Calculated properties

The N_O–Si_Al center in alpha-aluminum(III) oxide in R-3c, #167 (charge state -2) was studied in r2SCAN (remark: such values missed their lab check, which had only other elements), where its ΔE_B(Al 2p) w.r.t. perfect bulk (initial-state approx., 1 atom, 2.4 Å from defect center) equals -1.30 eV, its ΔE_B(Al 2p) w.r.t. perfect bulk (initial-state approx., 1 atom, 2.5 Å from defect center) equals -1.04 eV, its ΔE_B(Al 2p) w.r.t. perfect bulk (initial-state approx., 1 atom, 2.7 Å from defect center) equals -1.04 eV, its ΔE_B(Al 2p) w.r.t. perfect bulk (initial-state approx., 1 atom, 3.0 Å from defect center) equals -0.93 eV and its ΔE_B(Al 2p) w.r.t. perfect bulk (initial-state approx., 1 atom, 3.3 Å from defect center) equals -1.41 eV.